DFT results

| formula | symmetry | system | method | result |
|---|---|---|---|---|
| Zr$_{3}$Au$_{2}$In | #123 | - | BEEF-vdW | average DOS within approximately ±0.4 eV of the Fermi level 0.945 states/eV per atom |
| MgIrRuCoC | #47 | 1:1 superlattice | HSE06 | average DOS within approximately ±0.4 eV of the Fermi level 0.342 states/eV per atom |
| TiVMo$_{2}$Se$_{4}$Te$_{4}$ | #156 | 2:2 superlattice | r²SCAN+rVV10 | average DOS within approximately ±0.4 eV of the Fermi level 0.338 states/eV per atom; spin polarization P close to the Fermi level 12.68 %; largest on-site spin moment 1.309 μB |
| ScZrP$_{2}$ | #166 | - | rSCAN | average DOS within approximately ±0.4 eV of the Fermi level 0.348 states/eV per atom |
| Mg$_{5}$Cd$_{5}$Y$_{2}$ | #47 | 1:1 superlattice | WC | average DOS within approximately ±0.4 eV of the Fermi level 0.528 states/eV per atom |
| MnCoN2 | P-4m2 | 4 + 4 superlattice | PBEsol | average DOS within approximately ±0.4 eV of the Fermi level 0.770 states/eV per atom |
| W6SnPb | Pm-3 | 1 + 1 superlattice | SCAN | average DOS within approximately ±0.4 eV of the Fermi level 0.510 states/eV per atom |
| Cr$_{3}$Cu | #223 | - | r2SCAN | average DOS within approximately ±0.4 eV of the Fermi level 1.040 states/eV per atom |
| ReMoB2 | P2/c | 2 + 2 superlattice | HSE06 | average DOS within approximately ±0.4 eV of the Fermi level 0.403 states/eV per atom |
| TaMo$_{2}$ | #227 | - | LDA | average DOS within approximately ±0.4 eV of the Fermi level 0.985 states/eV per atom |
| Ba$_{2}$CuO$_{3}$ | #71 | - | HSE06 | average DOS within approximately ±0.4 eV of the Fermi level 0.090 states/eV per atom |
| TaSeS | #160 | 4:4 superlattice | SCAN+rVV10 | average DOS within approximately ±0.4 eV of the Fermi level 0.619 states/eV per atom |